Computed values

Crystal; System; Theory; Remark; Result
clean TiN(100) surface; "reaction SiMe2(NMe2)2 → C6H17N2Si* + H* (by C-H scission, with the H going to the surface's N; SiMe2(NMe2)2 = bis(dimethylamino)dimethylsilane), 1.16 nm² of surface per supercell"; rev-vdW-DF2//r²SCAN+rVV10; not checked against measurements; reaction energy (from the separated reactants to the adsorbed products) 0.04 eV
Pca2_1 Hf0.5Zr0.5O2 (100) slab in vacuum (8 cation layers); both faces modified, each with 2 × (2 F replacing one O) per 26 Å² cell, Hf and Zr occupying alternate planes, polar along c; r²SCAN+rVV10; "not checked against measurements; the k-mesh can miss a band edge"; "electron affinity (from the bulk band edge, polarization's positive face) 4.83 eV; electron affinity (from the bulk band edge, polarization's negative face) 5.02 eV"